First-principles data

PtBr2 in P21/c; r²SCAN+rVV10; mean Bader basin volume (Pt): 21.3 Å³; mean Bader basin volume (Br): 29.6 Å³
YPd in Pm-3m, no. 221; r2SCAN; states at the Fermi level per eV per atom of its element (Y 4d): 0.66; states at the Fermi level per eV per atom of its element (Pd 4d): 0.17
ZrTiAg2Ge4 in P4mm; r2SCAN; elastic constant (C11): 188 GPa; elastic constant (C12): 103 GPa; elastic constant (C13): 76.3 GPa; elastic constant (C33): 158 GPa; elastic constant (C44): 62.9 GPa; elastic constant (C66): 92.6 GPa
MnZnAl2 in I-4m2, no. 119; r2SCAN; net magnetic moment: 0.00 μB/atom
Li4(OH)3Cl in P2_1/m, no. 11; r2SCAN; shear modulus: 11.8 GPa; Young's modulus: 30.3 GPa; Poisson ratio: 0.29; density: 1.57 g/cm³; hydrostatic bulk modulus: 22.1 GPa; universal anisotropy index: 0.97
Y2IrSi2 in P4/mbm; r2SCAN; nearest neighbours (Si–Si): 2.45 Å; nearest neighbours (Ir–Si): 2.53 Å; nearest neighbours (Y–Si): 2.84 Å
Ga7Sn in I4/mmm, no. 139; r2SCAN; electrons per atom (filled shells, Sn 5p): 2.2; band centre from the Fermi level (filled shells, Sn 5p): -3.85 eV
EuFe2Si2 in I4/mmm, no. 139; r2SCAN; shear modulus: 64.7 GPa; Young's modulus: 157 GPa; Poisson ratio: 0.21; density: 6.51 g/cm³; hydrostatic bulk modulus: 90.7 GPa; universal anisotropy index: 0.32